DFT results

Compound & System & Method & Remark & Free-surface minus interface segregation energy per solute atom (Rice-Wang, negative = embrittling), with the solute at its as-cleaved surface site [eV] \\
\hline
Ag at the Σ13 (431)[$\bar{1}$11] symmetric tilt grain boundary in bcc Mo & 1.01 nm² per solute atom & RPBE & only its sign in r2SCAN was checked against measurements & -1.02 \\
hcp Ru (11$\bar{2}$3)[1$\bar{1}$00] symmetric tilt grain boundary containing O & 0.83 nm² per solute atom & RPBE & only its sign in r2SCAN was checked against measurements & -2.63 \\